Simulation summary

Calculations on MoCl5(ads) → MoCl4(ads) + Cl(ads) on Mo(110) at a H precoverage of 10.7 nm⁻² (1.12 nm² of surface per periodic cell) with optB88-vdW//rev-vdW-DF2 (remark: the same calculation in rev-vdW-DF2 missed its lab check on clean surfaces' barriers; the saddle has no imaginary mode on a rigid slab; the layer rearranges into a higher form than its reference, and a lower one may exist; the clean surface's value is doubtful) yield a ΔEa,app (covered − clean), with gas-phase reference states of 1.62 eV. With optB88-vdW//rev-vdW-DF2, we obtain for the conversion of surface-bound H2 to 2 H adatoms on the Ru(10-15) facet with an EtCp surface density of 2.4 per nm² (1.69 nm² of surface per periodic cell) (remark: the same calculation in rev-vdW-DF2 missed its lab check on clean surfaces' barriers; the clean surface's cell may differ in width) a ΔEa,app (covered − clean), with gas-phase reference states of 0.29 eV.